compound  space group  system  theory  remark  result
Co2NiCu5  Pmm2  neutral Co on the Cu site (Co_Cu) (site 4 of 5), supercell size: 32 atoms, reference: pure elements  r²SCAN  -  E_f 0.3 eV
Ba4PbSn3O12  Im-3m  Ge substituting for Sn (Ge_Sn), 1/6 substitution  r²SCAN  -  a-axis length 8.288 Å; average distance from the dopant site to its 6 nearest neighbors 1.963 Å; ΔV_atom/V_atom -1.861 %
TaSn3S8  C2/m  atomically thin sheet, 2 monolayers  optPBE-vdW  -  work function Φ 5.8 eV
SnPtS2Se2  C2/m  sheet, 2 layers  HSE06+D3  -  cleaving energy 0.3 J/m²
RuPdP  F-43m  Co substituting for Pd (Co_Pd), 1/8 substitution  MS0  doubtful: it includes the strain energy of another functional's geometry  ΔE_sub 0.2 eV
CoNi  P-6m2  (11-20) surface, 3.7 Å film  BEEF-vdW  -  work function Φ 4.7 eV
Y3PtIn5  P31m  Hg substituting for In (Hg_In) (9-fold site), 1/15 substitution  r2SCAN+rVV10  -  ΔE_sub -0.1 eV
Ti7VSi8  Pmmm  Al substituting for Si (Al_Si) (next to 4 Si, 7 Ti and 1 V), 1/16 substitution  PBEsol  -  D(E) averaged from about 0.4 eV below to about 0.4 eV above EF 0.629 states/eV per atom
InAlPAs(100) surface  Pmn21  6.1 Å thick layer  PBEsol  -  specific surface energy 0.8 J/m²
SrY2Ag2Al7  C2/m  neutral interstitial Sr (Sr_i), supercell size: 36 atoms, reference: pure elements  PBEsol  -  E_f 4.0 eV
HgZnTe2  P3m1  -  PBEsol  -  theoretical occupied-unoccupied gap 0.000 eV
SrMg2Pt  R3m  In substituting for Mg (In_Mg) (site 2 of 2), with 6.25% indium  r²SCAN  -  a-axis length 4.644 Å; c-axis length 16.93 Å; average distance from the dopant site to its 6 nearest neighbors 2.867 Å; ΔV_atom/V_atom 0.056 %
L10 AuCu  P4/mmm  -  LDA  doubtful  Fermi velocity averaged over the Fermi surface 9.322 10⁵ m/s
CaBe2N2(100) surface  I4/mcm  11.1 Å thick layer  PBEsol  -  electron affinity (EA) 3.1 eV
Mg2Cd3Se2Te3  Cm  -  PBEsol  -  cell volume per atom 31 Å³ per atom
CoPt2Cu4  Immm  (100) surface, 5.3 Å film  r2SCAN+rVV10  -  magnetic moment per atom 0.3 μB/atom
PdFeCl4  I-4  neutral Fe on the Pd site (Fe_Pd), supercell size: 24 atoms, reference: pure elements  MACE-MPA-0 (machine-learned potential)  -  E_f -0.2 eV
Ba2AgZn3Sb4  C222  Pb substituting for Sb (site 1 of 3), 1 in 12  HISS  -  D(E) averaged from about 0.4 eV below to about 0.4 eV above EF 0.199 states/eV per atom
MnAlSi  I4mm  Bi substituting for Si, 1 in 16  HSE06  -  theoretical maximum gap around the Fermi energy 1.615 eV; theoretical occupied-unoccupied gap 0.000 eV
BaAgZn2Ga  C2  -  r²SCAN  -  D(E) averaged from about 0.4 eV below to about 0.4 eV above EF 0.467 states/eV per atom
Sr2As5P  Cm  -  MACE-MPA-0 (machine-learned potential)  -  bulk modulus K 45 GPa
Ta2Se3  P21/m  -  PBEsol  -  formation energy -0.8 eV/atom
HfTi3C2  P63/mmc  neutral H interstitial, 48-atom cell  MGGAC  -  D(E) averaged from about 0.4 eV below to about 0.4 eV above EF 0.548 states/eV per atom
VCr5(010) surface  Cmmm  6.0 Å thick layer  LDA  -  work function Φ 4.6 eV